Simulation summary

We ran r²SCAN on Ti4AlC2Bi (P-6m2) and found that its number of electrons in occupied 3d states per Ti atom is 2.8, its centre of gravity of the occupied Ti 3d states with respect to the Fermi energy is -2.49 eV, its number of electrons in occupied 3p states per Al atom is 2.3, its centre of gravity of the occupied Al 3p states with respect to the Fermi energy is -2.43 eV, its number of electrons in occupied 2p states per C atom is 3.4 and its centre of gravity of the occupied C 2p states with respect to the Fermi energy is -3.68 eV.
When MgPdZn6 (C2/m) is calculated with r²SCAN, the density of states at the Fermi energy is 0.24 per eV per atom.
We ran r²SCAN on CrAu5 (Cmmm) and found that its mean net atomic charge of Cr from Bader analysis is 1.03 e and its mean net atomic charge of Au from Bader analysis is -0.21 e.
We ran r2SCAN+rVV10 shifted to the HSE06 gap on C10H8N6 (P21) and found that its photon energy at which the direct absorption coefficient reaches 1 μm⁻¹ is 4.30 eV, its computed E_onset − Eg is 0.38 eV, its photon energy at which the direct absorption coefficient reaches 10 μm⁻¹ is 4.30 eV, its direct absorption coefficient at 589 nm is 0.00 per μm and its photovoltaic efficiency limit of a 0.5 μm film from direct optical transitions is 0.0 %.